First-principles data

With HSE06@PBE, we obtain for a 2D slab of PtO2 (platinum(IV) oxide) (constrained to the SnO2 lattice) an electron affinity (EA) of 5.06 eV.
With PBEsol, we obtain for a sheet of Pt2SSe3 (on the lattice of Ge2SSe3) (remark: doubtful) an electron affinity (EA) of 4.55 eV.